First-principles data

* AlBi7Ca12Ge12O48 (space group R-3): r2SCANh calculated band gap 4.01 eV